Simulation summary

KAcCl4 in P4/mmm was studied in PET-OMat-S (machine-learned potential), where its compression modulus equals 26 GPa.
Within PBEsol+D3, a neutral S vacancy (4-fold site) in CsPS3 in Immm (40-atom cell, from the pure elements) (remark: doubtful: it includes the strain energy of another functional's geometry) is found to have a defect formation enthalpy ΔHf of 1.12 eV.
Within r²SCAN, a neutral Ge-on-Sn antisite (next to 2 C) in monoclinic Sn₂Si₆C₅Ge₃ in Pm, #6 (32-atom supercell, referenced to the pure elements) is found to have a defect formation enthalpy ΔHf of -1.17 eV.
Within PET-MAD-S 1.6 (machine-learned potential), an As substitutional on S (site 3 of 5) in trigonal Hf₃S₅Te in P3m1, #156 (1 out of 20) (remark: doubtful: it includes the strain energy of another functional's geometry) is found to have a substitution energy of 2.67 eV.
The (11-20) surface of SrFeO6I in P312 (10.4 Å film) was studied in HISS (remark: not the ground state), where its ionization potential equals 7.82 eV.
Within AM05, BaCaCu2Si2 in P-3m1 is found to have a C33 of 61.12 GPa, a C44 of 35.63 GPa, a Poisson's ratio νH in the Hill approximation of 0.294, a longitudinal sound speed in the polycrystalline material of 4.668 km s⁻¹, a transverse sound velocity vt of the polycrystalline aggregate of 2.523 km s⁻¹ and an elastic-constant Debye temperature TD of 300.1 K.
An As substitutional on Cu in orthorhombic La₂Cu₂O₅ in Pbam, #55 (1 out of 8) was studied in optB88-vdW, where its electronic DOS in a window of about ±0.4 eV centered on the Fermi energy equals 0.198 states/eV per atom.
tetragonal AgCu₃(110) in P4/mmm, #123 (slab thickness = 11.4 Å) was studied in EAM (force field), where its surface energy equals 1.18 J/m2.